How well do first-principles methods describe Na3In2(PO4)3 (C2/c)?

Density
- calculated, r2SCAN meta-GGA: 4.04 g/cm³
- experiment: 4.048 g/cm³ (monoclinic, X-ray density)